DFT results

PBEsol run on CaCl2-type Br2Ca(001) surface, film 6.5 angstroms in thickness finished: mean distance to the nearest neighbour = 2.778 Å, distance between the film's outermost nuclei = 4.391 Å, shortest distance between two atoms = 2.770 Å
r2SCAN run on Cu3Sn [P63/mmc] finished: density of states within about 0.4 eV of the Fermi level = 0.244 states/eV per atom
PBEsol run on BaSr4 [R-3m] finished: lattice constant a = 4.221 Å, lattice constant c = 51.73 Å
PBE+D3(BJ) run on Sb4Se3Te3 [Pm] finished: calculated band gap = 0.28 eV [expt.: Sb2Se1.5Te1.5 (alloy): optical gap 0.09 eV (optical properties)]